First-principles data

r2SCAN meta-GGA run on LaNbO4 in P21, #4 finished: optical dielectric constant calculated with r2SCAN = 4.97
r2SCAN meta-GGA run on Mg2PoI2 in R-3m finished: optical dielectric constant calculated with r2SCAN = 5.63
r2SCAN meta-GGA run on arsenolite (As4O6) finished: optical dielectric constant calculated with r2SCAN = 2.95
r2SCAN meta-GGA run on Na2Ga2S3 in C2/m, #12 finished: optical dielectric constant calculated with r2SCAN = 4.82
r2SCAN meta-GGA run on YBiAl2Se6 in Pm, #6 finished: optical dielectric constant calculated with r2SCAN = 6.67
r2SCAN meta-GGA run on Cs2TeSeS in Cc, #9 finished: optical dielectric constant calculated with r2SCAN = 5.24
r2SCAN meta-GGA run on CsSnCl3 in R3m, #160 finished: optical dielectric constant calculated with r2SCAN = 4.51
r2SCAN meta-GGA run on Ba2ScHO3 in P4/nmm, #129 finished: optical dielectric constant calculated with r2SCAN = 4.04
r2SCAN meta-GGA run on Na4O(O2) in P2/m, #10 finished: optical dielectric constant calculated with r2SCAN = 2.62
r2SCAN meta-GGA run on kappa-Al2O3 finished: optical dielectric constant calculated with r2SCAN = 3.03; vs measured: Al2O3 (phase not stated): electronic permittivity = 3.05
r2SCAN meta-GGA run on Fr2MgH4 in C2/m, #12 finished: optical dielectric constant calculated with r2SCAN = 3.06
r2SCAN meta-GGA run on ScIn(BO3)2 in R-3 finished: optical dielectric constant calculated with r2SCAN = 3.54
r2SCAN meta-GGA run on CsMgP in P4/nmm, #129 finished: optical dielectric constant calculated with r2SCAN = 5.89
r2SCAN meta-GGA run on Sr5Mg6Hg4P10 in C2/m, #12 finished: optical dielectric constant calculated with r2SCAN = 9.18
r2SCAN meta-GGA run on Li2MoO4 in Pmn21, #31 finished: optical dielectric constant calculated with r2SCAN = 2.83
r2SCAN meta-GGA run on TlSbO3 in P-31c, #163 finished: optical dielectric constant calculated with r2SCAN = 4.24
r2SCAN meta-GGA run on SrZn(SCN)4 in C2 finished: optical dielectric constant calculated with r2SCAN = 3.04
r2SCAN meta-GGA run on Tl2MoO4 in C2, #5 finished: optical dielectric constant calculated with r2SCAN = 4.26
r2SCAN meta-GGA run on RbLuO2 in R-3m, #166 finished: optical dielectric constant calculated with r2SCAN = 3.54
r2SCAN meta-GGA run on Ba2AsBr in R-3m finished: optical dielectric constant calculated with r2SCAN = 5.41
r2SCAN meta-GGA run on MgCd(SCN)4 in I-4, #82 finished: optical dielectric constant calculated with r2SCAN = 3.09
r2SCAN meta-GGA run on perovskite CaSnO3 finished: optical dielectric constant calculated with r2SCAN = 3.94
r2SCAN meta-GGA run on spinel CdGa2O4 finished: optical dielectric constant calculated with r2SCAN = 4.11
r2SCAN meta-GGA run on CaAg2S2 in P-3m1, #164 finished: optical dielectric constant calculated with r2SCAN = 6.45
r2SCAN meta-GGA run on Ba3SrTa2O9 in P63/m, #176 finished: optical dielectric constant calculated with r2SCAN = 3.73
r2SCAN meta-GGA run on GaGeVO6 in C2, #5 finished: optical dielectric constant calculated with r2SCAN = 2.79
r2SCAN meta-GGA run on Ca4N2IBr in R-3m, #166 finished: optical dielectric constant calculated with r2SCAN = 4.85
r2SCAN meta-GGA run on MgWN2 in P63/mmc finished: optical dielectric constant calculated with r2SCAN = 9.94
r2SCAN meta-GGA run on GeCl3 in R-3, #148 finished: optical dielectric constant calculated with r2SCAN = 2.72
r2SCAN meta-GGA run on MgGa2Si2O8 in Cmce, #64 finished: optical dielectric constant calculated with r2SCAN = 3.23
r2SCAN meta-GGA run on Ba2CaNbO5(OH) in Cm, #8 finished: optical dielectric constant calculated with r2SCAN = 3.92
r2SCAN meta-GGA run on Pb2SnBr6 in C2/m finished: optical dielectric constant calculated with r2SCAN = 5.48